{"compound": "gas-phase ligand-exchange reaction PtF₆ + TiCl₄ → PtClF₅ + TiCl₃F", "method": "ωB97M-V//ωB97X-D3(BJ)", "Eckart tunneling coefficient of the highest-lying transition state at 100 °C": 1, "Eckart tunneling coefficient of the highest-lying transition state at 200 °C": 1, "Eckart tunneling coefficient of the highest-lying transition state at 300 °C": 1, "Eckart tunneling coefficient of the highest-lying transition state at 400 °C": 1}